compound, space group, functional, calculated band gap E_g [eV]
CuCsO, "Cmcm, orthorhombic", an optimally tuned hybrid with spin-orbit coupling, 3.08